First-principles data

Crystal & Space group & System & Method & Remark & Result \\
\hline
copper (Cu) & Fm-3m, #225 & jump of one solute Sb atom into a neighboring Cu vacancy, jump vector (0, 0.5, 0.5) in fractional coordinates, jump length 2.53 Å & r²SCAN + a wind-force scattering model & this method missed its lab check & electromigration wind-force coefficient K, Z*_wind × ρ, with j parallel to the jump vector (negative = force in the direction of electron flow) -340 micro-ohm cm \\
bond-breaking step that turns adsorbed CH3NH into adsorbed CH3N plus hydrogen adatom on Co/Si-terminated CoSi(100) & - & - & harmonic transition-state theory on rev-vdW-DF2 & this method missed its lab check on barriers & log10 k_fwd (s⁻¹) at 200 °C -0.1; log10 k_fwd (s⁻¹) at 300 °C 2.3; log10 k_fwd (s⁻¹) at 400 °C 3.9; lg(k_rev/s⁻¹) at 300 °C, site-normalised, unit coverages 5.3 \\